Computed values

1. Sr2In2O2S3 in C2/m: DFT (LDA) (remark: doubtful: it includes the strain energy of another functional's geometry) formation energy from the elements -1.90 eV per atom
2. NbTa4Mo in C2/m: DFT-HSE06 atomic volume 17.6 A^3/atom
3. Pb5MgSeTe5 in P3m1: PET-OMAD-S (machine-learned potential) formation energy from the elements -0.47 eV per atom
4. Fe$_3$Co$_2$Pt$_6$Ni in #38: PET-OMat-S (machine-learned potential) formation energy from the elements -0.18 eV per atom
5. InSiTe$_3$ in #162, applied [11$\bar{2}$0]–[1$\bar{1}$00] shear of +3%: HSE06+D3(BJ) theoretical E$_g$^dir 1.215 eV, 50th-percentile optical transition energy 4.012 eV
6. PdCoAuIn in #47: DFT-PBEsol Poisson's ratio ν$_H$ in the Hill approximation 0.350, longitudinal sound velocity v$_l$ (polycrystalline) 4.290 km s⁻¹, v$_t$ (polycrystal) 2.060 km s⁻¹, θ$_D$ from elastic constants 277.2 K
7. LaZn$_2$GeO in #63: DFT-r2SCAN atomic volume 17.1 A^3/atom
8. Nb2SnSe6 in C2/m: HSE12s+SOC D(E) averaged from about 0.2 eV below to about 0.2 eV above E$_F$ 0.401 states/eV per atom
9. Cu$_5$PtNi$_2$ in #139: WC (remark: doubtful: it includes the strain energy of another functional's geometry) formation energy from the elements -0.02 eV per atom
10. NaBrF$_2$ in #166: DFT-PBEsol atomic volume 18.2 A^3/atom
11. SiI$_3$At in #31, at 4 GPa: rev-vdW-DF2 atomic volume 33.9 A^3/atom
12. Ba$_3$Y$_4$O$_9$ in #146, (0001) in-plane biaxial strain of +2.4%, no out-of-plane cell relaxation: PET-MAD-S 1.6 (machine-learned potential) (remark: doubtful) strain energy 14.98 meV atom⁻¹, mean in-plane stress σ$_∥$ (positive = tensile) 5.553 GPa
13. YbNi$_2$As$_2$ in #139, ε$_{biax}$ = +2% in the (100) plane: DFT-PBEsol atomic volume 15.9 A^3/atom
14. Cr$_6$GaP in #200: AM05 theoretical bandgap 0.00 eV
15. Rh$_3$Al$_4$ in #166: SevenNet-l3i5 (machine-learned potential) formation energy from the elements -0.98 eV per atom
16. In$_3$AlAs$_4$ in #8: DFT-PBEsol (remark: doubtful: the gap is so narrow that the bands may be crossed or inverted) theoretical E$_g$^dir 0.120 eV
17. Kr in #194, at 8 GPa: LDA (VWN) m$_h$* (harmonic average over directions) 1.031 mₑ
18. BaRh$_3$Sn$_2$ in #191: SevenNet-0 (machine-learned potential) modulus of rigidity (Hill average) 37.12 GPa, E$_{VRH}$ 98.33 GPa, elastic modulus C$_{11}$ 117.9 GPa, elastic modulus C$_{12}$ 56.55 GPa, elastic modulus C$_{13}$ 86.90 GPa, elastic modulus C$_{33}$ 200.0 GPa
19. stannite Cu$_2$HgGeS$_4$, ε$_{biax}$ = -1% in the (110) plane: HISS theoretical E$_g$^dir 1.643 eV; vs expt.: unstrained Cu2HgGeS4 (high-temperature orthorhombic, Pmn21): band gap 1.6 eV
20. TaNbMn in #74, spin-paired calculation: DFT-r2SCAN D(E) averaged from about 0.4 eV below to about 0.4 eV above E$_F$ 0.904 states/eV per atom
21. MgAgGaTe3 in Cm: PET-MAD-S 1.6 (machine-learned potential) (remark: without LO-TO splitting) ω$_{max}$(Γ) 269 cm^-1
22. Ni$_5$PdIn$_9$ in #157: DFT-r2SCAN formation energy from the elements -0.27 eV per atom
23. Mn$_2$Ag$_2$AsS$_6$ in #12, C2/m site ordering, fraction of unlike pairs = 56%: DFT-PBEsol (remark: doubtful: the cells may differ in a second way, such as a distortion that only some of them made, so their differences needn't come from the stated change) maximum local spin moment 2.493 μ_B, relative energy vs. the C2/m ordering with 67% heteroatomic pairs -11.84 meV atom⁻¹
24. C$_9$H$_8$BrNO in #2, at 8 GPa: rVV10 theoretical bandgap 2.45 eV